First-principles data

Compound; Case; Method; Result
gaseous PbI3; name: lead triiodide; ωB97X-D3(BJ); "lead–iodine distance (centre to ligand) 2.731 Å; smallest ∠(I–Pb–I) 109 degrees; max. bond angle I-Pb-I 110 degrees"
gaseous PbI2; name: lead diiodide; ωB97X-D3(BJ); "lead–iodine distance (centre to ligand) 2.743 Å; angle I-Pb-I 99 degrees"